Crystal; Symmetry; Case; Functional; Surface energy [J/m2]
monoclinic La3CuO6(110) slab; P2/m, no. 10; -; r2SCAN+U; 0.80
rhombohedral CaZr2O2(01-18) slab; R-3m, no. 166; -; r2SCAN meta-GGA; 1.44
pyrochlore Y2Ge2O7(110) slab; -; -; GGA-PBEsol; 1.27
tetragonal TaNiPt2(111) slab; I4/mmm, no. 139; spin-restricted; r2SCAN meta-GGA; 2.57